monoclinic GdCu<sub>2</sub>O<sub>4</sub> (C2/c, No. 15) | r2SCAN+U | net magnetic moment: 0.00 μB per atom
triclinic GaNbWS<sub>5</sub> (P-1, No. 2) | r2SCAN+rVV10 | net magnetic moment: 0.00 μB per atom
orthorhombic FeSiO<sub>4</sub> (Cmcm, No. 63) | r2SCAN+U | net magnetic moment: 0.67 μB per atom
orthorhombic Ga<sub>2</sub>VO<sub>4</sub> (Imma, No. 74) | r2SCAN+U+rVV10 | net magnetic moment: 0.00 μB per atom
NaSbO3 (Pm-3m) | r²SCAN | net magnetic moment: 0.00 μB per atom
CuGe2O5 (Pmma) | r2SCAN+rVV10 | net magnetic moment: 0.00 μB per atom
monoclinic In<sub>3</sub>Ga<sub>2</sub>Sb<sub>5</sub> (C2, No. 5) | r2SCAN+rVV10 | net magnetic moment: 0.00 μB per atom
Sc3AsO6 (P-3m1) | r2SCAN+rVV10 | net magnetic moment: 0.00 μB per atom
cubic Cu<sub>3</sub>Ru<sub>4</sub>O<sub>12</sub> (Im-3, No. 204) | r2SCAN+U | net magnetic moment: 0.37 μB per atom
tetragonal Li<sub>2</sub>CoNi<sub>6</sub>Ga<sub>3</sub> (I4/mmm, No. 139) | r²SCAN | net magnetic moment: 0.00 μB per atom
tetragonal Ta<sub>2</sub>Ni<sub>8</sub>Cu<sub>2</sub>Zn<sub>5</sub>Al<sub>3</sub> (P4/mmm, No. 123) | r²SCAN (remark: the magnetic order is undecided) | net magnetic moment: 0.03 μB per atom
hexagonal delafossite YCuO<sub>2</sub> | r2SCAN+U | net magnetic moment: 0.00 μB per atom
orthorhombic Li<sub>12</sub>AgTi<sub>5</sub>Si<sub>6</sub>O<sub>29</sub> (Cmm2, No. 35) | r²SCAN (remark: the magnetic order is undecided) | net magnetic moment: 0.02 μB per atom
orthorhombic YInN<sub>2</sub> (Pmn2<sub>1</sub>, No. 31) | r²SCAN | net magnetic moment: 0.00 μB per atom
NiBTe3 (I4/mmm) | r2SCAN+rVV10 | net magnetic moment: 0.00 μB per atom
tetragonal Cu<sub>4</sub>Si (I4/m, No. 87) | r²SCAN | net magnetic moment: 0.00 μB per atom
triclinic Zr<sub>6</sub>NS<sub>5</sub>O<sub>21</sub>F<sub>15</sub> (P1, No. 1) | r²SCAN | net magnetic moment: 0.00 μB per atom
trigonal AuGeNbO<sub>5</sub> (P-3, No. 147) | r²SCAN | net magnetic moment: 0.00 μB per atom
CaZn2O3 (P3m1) | r²SCAN (remark: the magnetic order is undecided) | net magnetic moment: 0.01 μB per atom
cubic NaMn<sub>3</sub>V<sub>4</sub>O<sub>12</sub> (Im-3, No. 204) | r2SCAN+U | net magnetic moment: 0.90 μB per atom
trigonal CuSbTeSe (P3m1, No. 156) | r2SCAN+rVV10 | net magnetic moment: 0.00 μB per atom
Mg2InC (C2/m) | r²SCAN | net magnetic moment: 0.00 μB per atom
tetragonal Ta<sub>5</sub>B<sub>3</sub> (I4/mmm, No. 139) | r²SCAN | net magnetic moment: 0.00 μB per atom
orthorhombic AgInO(AsO<sub>4</sub>) (P2<sub>1</sub>2<sub>1</sub>2<sub>1</sub>, No. 19) | r2SCAN+rVV10 | net magnetic moment: 0.00 μB per atom
wurtzite InSb | r2SCAN+rVV10 | net magnetic moment: 0.00 μB per atom
hexagonal Hf<sub>4</sub>Zr<sub>3</sub>N (P6<sub>3</sub>22, No. 182) | PBEsol | net magnetic moment: 0.00 μB per atom
monoclinic Mn<sub>2</sub>Sc<sub>2</sub>Se<sub>5</sub> (C2/m, No. 12) | r2SCAN+rVV10 | net magnetic moment: 0.00 μB per atom
orthorhombic SbI<sub>2</sub>Cl (Pnma, No. 62) | r2SCAN+rVV10 | net magnetic moment: 0.00 μB per atom
La2NbO4 (Cm) | r²SCAN | net magnetic moment: 0.00 μB per atom
triclinic Ge<sub>4</sub>Se<sub>3</sub>S (P-1, No. 2) | r2SCAN+rVV10 | net magnetic moment: 0.00 μB per atom
triclinic ZrV<sub>2</sub>S<sub>5</sub> (P-1, No. 2) | r2SCAN+rVV10 | net magnetic moment: 0.00 μB per atom
Mn5CrO6 (P42/mmc) | r2SCAN+U | net magnetic moment: 0.00 μB per atom